cubic zinc-blende GaN with 16.7% of the cations substituted by Mg and 16.7% by Ti, σ = 0, single SQS configuration, Ga$_{32}$Mg$_{8}$Ti$_{8}$N$_{48}$ by HSE06 on r²SCAN+rVV10 geometries (remark: not checked against measurements) -> VBM relative to wurtzite, aligned at the anions -0.31 eV, CBM relative to wurtzite CBM (aligned at the anions) 0.04 eV
rock salt AlN with Be on 6.25% of the cation sites and compensating vacancies on 2.08% of the N sites, stress-free, one quasi-random Al45Be3N47 cell by HSE06 on r²SCAN+rVV10 geometries (remark: not checked against measurements) -> VBM relative to wurtzite, aligned at the anions 0.66 eV, CBM relative to wurtzite CBM (aligned at the anions) 0.08 eV